cubic Mn<sub>3</sub>ZnC (Pm-3m, No. 221), biaxial ε<sub>∥</sub> = +1.2%, (110) plane | r2SCAN meta-GGA | electronic DOS in a window of about ±0.2 eV centered on the Fermi energy 0.382 states/eV per atom | spin polarization near E<sub>F</sub> -12.49 % | largest on-site spin moment 3.259 Bohr magnetons | E<sub>strained</sub> − E<sub>unstrained</sub> 3.238 meV atom⁻¹ | average in-plane stress (tensile positive) 3.223 GPa [experimental value: unstrained Mn3ZnC (cubic, Pm-3m): ordered moment = 1.6 μB (for Mn, ferromagnetic cubic phase, between 233 K and 380 K)]